DFT results

When the gas-phase EI fragmentation ZrCl₃(NC₄H₈) + e⁻ → [ZrCl₂(NC₄H₈)]⁺ + Cl + 2e⁻ (ligand: pyrrolidino) is calculated with r2SCAN-D4//ωB97X-D3(BJ) (remark: not checked against measurements), the thermochemical threshold energy at 0 K is 11.65 eV.